DFT results

Ag2HgSnTe2Se2 [C2]; r2SCAN+rVV10; D_calc: 6.48 g/cm3; formation energy ΔEcp relative to the most competing phases: 41 meV/atom; cohesive energy: 2.82 eV per atom